{"compound": "CePd₂Ga₂", "space_group": "No. 129", "method": "r²SCAN", "remark": "the magnetic order is undecided", "magnetic moment per atom [μB per atom]": 0.23}
{"compound": "BaNiF₆", "space_group": "No. 166", "method": "r²SCAN", "magnetic moment per atom [μB per atom]": 0.00}
{"compound": "MgAgAs-type HfNiSn", "method": "r2SCAN+rVV10", "magnetic moment per atom [μB per atom]": 0.00}
{"compound": "Dy2FeAsO7", "space_group": "Imma", "method": "r2SCAN+U", "remark": "4f moments left out", "magnetic moment per atom [μB per atom]": 0.00}
{"compound": "GdNi₂", "space_group": "No. 227", "method": "r²SCAN", "magnetic moment per atom [μB per atom]": 2.35, "experiment": "saturation moment per atom = 2.37 μB (C15 Laves (MgCu2 type))"}
{"compound": "K₂GeAs₂", "space_group": "No. 72", "method": "HSE06+D3", "magnetic moment per atom [μB per atom]": 0.00}
{"compound": "TiS", "space_group": "P63/mmc", "method": "r²SCAN", "magnetic moment per atom [μB per atom]": 0.00}
{"compound": "Ti₃GaO", "space_group": "No. 63", "method": "r²SCAN", "magnetic moment per atom [μB per atom]": 0.00}
{"compound": "B2 CaHg", "method": "r2SCAN+rVV10", "magnetic moment per atom [μB per atom]": 0.00}
{"compound": "Cu₄Zn₃Ga₂", "space_group": "No. 166", "method": "r²SCAN", "magnetic moment per atom [μB per atom]": 0.00}
{"compound": "Ni₃Pt₂", "space_group": "No. 2", "method": "r²SCAN", "magnetic moment per atom [μB per atom]": 0.65}
{"compound": "HoScRh₈B₈", "space_group": "No. 115", "method": "r²SCAN", "remark": "4f moments left out", "magnetic moment per atom [μB per atom]": 0.00}
{"compound": "Ti₂NbMo₂", "space_group": "No. 166", "method": "r²SCAN", "remark": "the magnetic order is undecided", "magnetic moment per atom [μB per atom]": 0.06}
{"compound": "CoPd8", "space_group": "I4/mmm", "method": "r²SCAN", "magnetic moment per atom [μB per atom]": 0.52}
{"compound": "Ca₃Ni₄Si₄", "space_group": "No. 217", "method": "r²SCAN", "magnetic moment per atom [μB per atom]": 0.00}
{"compound": "Li₃Rh₂Ga₃", "space_group": "No. 160", "method": "r²SCAN", "magnetic moment per atom [μB per atom]": 0.00}